Calculations on a sheet of LiTlCl4 (C2/m) (2 layers) with HISS yield a calculated smallest direct gap of 4.034 eV.
With HSE, we obtain for germania (100) (Pnma, orthorhombic) (9.7 Å film) an ionization potential of 8.16 eV.
With LDA, we obtain for the (110) surface of Ca2AuGa (Fm-3m) (10.2 Å film) (remark: doubtful) a density of states within about 0.2 eV of the Fermi level of 0.722 states/eV per atom.
Calculations on a neutral iron vacancy (site 2 of 2) in KFeSSe (P2, monoclinic) (48-atom cell) with MN15 (remark: doubtful) yield a calculated widest gap near the Fermi level of 2.007 eV and a calculated gap between filled and empty levels of 2.007 eV.
Calculations on Ca6Cu2PdAu3 (Cmmm, orthorhombic) with SCAN yield a calculated band gap of 0.00 eV.
With WC, we obtain for La2ZrTiSi2 (P-4m2, tetragonal) (remark: doubtful: it includes the strain energy of another functional's geometry) an energy of mixing from LaZrSi and LaTiSi in the P4/nmm structure of 6.465 meV/atom.
With MACE-MPA-0 (machine-learned potential), we obtain for SrLa5Au6 (Cmmm) a bulk modulus of 58 GPa.
With r²SCAN, we obtain for HfZrW2Ag2 (Imma, orthorhombic) a mean distance from Zr to its 14 nearest neighbours of 3.066 Å.
With LDA, we obtain for a neutral nitrogen vacancy (site 3 of 3) in Sc6N5 (C2/m, monoclinic) (33-atom cell) a density of states within about 0.4 eV of the Fermi level of 0.318 states/eV per atom.
With r²SCAN, we obtain for W2RuIr4Cu (11-20) (P3m1, trigonal) (4.1 Å film) a work function of 4.73 eV.
Calculations on the (100) surface of Ba3AuAg3 (C2/m) (11.2 Å film) with SevenNet-0 (machine-learned potential) yield a surface energy of 0.25 J/m².
With TM, we obtain for Y3Au2Ag3 (10-10) (P-62m, hexagonal) (6.4 Å film) (remark: doubtful: it includes the strain energy of another functional's geometry) a surface energy of 1.57 J/m².
With LDA, we obtain for Sc2Ir6B (Fm-3m) a density of states within about 0.2 eV of the Fermi level of 0.454 states/eV per atom.
Calculations on neutral antisite hafnium on the palladium sublattice in Hf2PdNi3Al2 (P3m1, trigonal) (32-atom cell) with r2SCAN+rVV10 yield a density of states within about 0.4 eV of the Fermi level of 0.492 states/eV per atom.
With GGA-PBEsol, we obtain for TiTaMoAl (110) (P4mm, tetragonal) (11.5 Å film) a surface energy of 2.40 J/m².
With r²SCAN, we obtain for CrIr (11-20) (P-6m2, hexagonal) (4.0 Å film) (remark: doubtful) a spin polarisation near the Fermi level of 73.47 %.